substrate-free ZrO2 film 6 cation layers thick, cut parallel to the (001) plane of the tetragonal P42/nmc crystal, Miller indices referred to a 3.6 × 3.6 × 5.2 Å cell, NH substituted for O, 2 per 26 Å² surface cell on each side by r2SCAN+rVV10 (remark: not checked against measurements; sensitive to the arrangement of H; the k-mesh can miss a band edge) → mean IE of the two faces 5.23 eV, electron affinity E_vac − EC (avg. of both sides) 2.14 eV, calculated electronic band gap (counting any surface states) 3.09 eV
substrate-free Hf0.5Zr0.5O2 film 6 cation layers thick, cut parallel to the (110) plane of the tetragonal P42/nmc crystal, alternating Hf/Zr planes, coverage of 1 O_ads (peroxo) per 26 Å² per side, indexed to a 3.6 × 3.6 × 5.2 Å cell by HSE06 on r2SCAN+rVV10 geometries (remark: this method missed its lab check; it may have no barrier to the lower form; only metastable; the k-mesh can miss a band edge) → depth of the bulk valence band maximum below the higher of the two surface vacuum levels 8.73 eV, bulk-referenced ionization potential on the side with the lower vacuum level 8.65 eV
c-CeO2(100) (fluorite, Fm-3m, free-standing slab, 6 cation layers), H2O coverage of 1 per 29 Å² on each side by r2SCAN+rVV10 (remark: the same calculation in HSE06 missed its lab check; sensitive to the arrangement of H; the k-mesh can miss a band edge) → average bulk-referenced IP of the two surfaces 6.70 eV
a free-standing (001) film of 6 cation layers cut from monoclinic (P21/c) HfO2, at -3% biaxial strain, bare by r2SCAN+rVV10 (remark: not checked against measurements; the k-mesh can miss a band edge) → mean IE of the two faces 7.73 eV, electron affinity E_vac − EC (avg. of both sides) 3.38 eV, calculated electronic band gap (counting any surface states) 4.35 eV
6-cation-layer rutile (P42/mnm) TiO2(100) slab in vacuum, 2×2 lateral supercell (A = 54 Å²), top and bottom surfaces each carrying 1 H2O by one-shot HSE06 on r2SCAN+rVV10 orbitals and geometries (remark: not checked against measurements; sensitive to the arrangement of H; the k-mesh can miss a band edge) → mean IE of the two faces 8.29 eV
slab model of the monoclinic ZrO2 (-111) surface (P21/c, free-standing, 6 cation layers), bare, doped with 1 Al for Zr and 1 interstitial H per 44 Å² cell, dopants in the outermost cation layer by r2SCAN+rVV10 (remark: not checked against measurements; the k-mesh can miss a band edge) → ionization energy of the surface near the dopants 6.64 eV, IE (face away from the dopants) 6.85 eV, electron affinity Eea of the film face nearer the dopant atoms 2.71 eV, electron affinity of the far surface 2.92 eV, calculated electronic band gap (counting any surface states) 3.92 eV
free-standing (0001) film of 6 cation layers cut from layered hexagonal (P63/mmc) GaN, orientation given in the axes of a 3.3 × 3.3 × 4.7 Å cell, both faces clean by r2SCAN+rVV10 (remark: not checked against measurements; the k-mesh can miss a band edge) → mean IE of the two faces 5.33 eV, electron affinity E_vac − EC (avg. of both sides) 3.25 eV, calculated electronic band gap (counting any surface states) 2.09 eV